At the r²SCAN on HSE06 geometries level, a nearest-neighbor $\mathrm{Ga_{Al}}$–$\mathrm{V_{Al}}$ pair in sapphire (Al$_2$O$_3$) (charge 0, spin 3/2, about C1 symmetry, nucleus: O with 3 Al at 1.86 to 1.93 Å, 3.28 Å from the atom with the most spin) (remark: a state with opposed spins is lower; the ground state is unsure) shows a quadrupole coupling eQVzz/h of ¹⁷O of -11.3 MHz and a net spin on the atom (in its Voronoi cell) of 0.696 electrons.

According to r²SCAN on HSE06 geometries, a nearest-neighbor $\mathrm{Sn_{Hf}}$–$\mathrm{W_{Hf}}$ pair in monoclinic HfO$_2$ in #14 (charge -1, spin 1/2, about C1 symmetry, nucleus: O with 2 Hf at 2.01 to 2.09 Å and 1 Sn at 2.09 Å, 3.85 Å from the atom with the most spin) (remark: this charge is never the stable one; may be spin-contaminated) has a quadrupole coupling eQVzz/h of ¹⁷O of -2.48 MHz and a net spin on the atom (in its Voronoi cell) of -0.052 electrons.

According to r²SCAN on HSE06 geometries, $\mathrm{Cr_{Zr}}$ in monoclinic ZrO$_2$ in #14 (charge -2, spin 2, about C1 symmetry, nucleus: O with 3 Zr at 2.07 to 2.16 Å, 2.78 Å from the atom with the most spin) has a quadrupole coupling eQVzz/h of ¹⁷O of -0.79 MHz and a net spin on the atom (in its Voronoi cell) of 0.022 electrons.

At the r²SCAN on HSE06 geometries level, a nearest-neighbor $\mathrm{Be_{Ga}}$–$\mathrm{Si_{Ga}}$ pair in monoclinic Ga$_2$O$_3$ (charge +1, spin 1/2, on the Ga site with 4 O at a mean 1.84 Å and the Ga site with 4 O at a mean 1.84 Å, about Cs symmetry, nucleus: O with 1 Be at 2.04 Å and 2 Ga at 2.06 Å, with the most spin) shows a quadrupole coupling eQVzz/h of ¹⁷O of -12.6 MHz and a net spin on the atom (in its Voronoi cell) of 0.844 electrons.

According to PBEsol on HSE06 geometries, a nearest-neighbor $\mathrm{P_{Si}}$–$\mathrm{V_{Hf}}$ pair in hafnon (HfSiO$_4$) (charge 0, spin 1/2, about C1 symmetry, nucleus: O with 1 Si at 1.63 Å and 2 Hf at 2.10 to 2.33 Å, 2.76 Å from the atom with the most spin) (remark: this charge is never the stable one; the sign means little, as η is near 1) has a quadrupole coupling eQVzz/h of ¹⁷O of 2.54 MHz.